crystal, space group, method, E_f [eV/atom]
tetragonal LaYMn₄Si₄ (lanthanum yttrium manganese silicide), P4/mmm, DFT (r2SCAN), -0.63
tetragonal Ga₄SnSb₂Te, I4̄2m, r²SCAN+rVV10, -0.19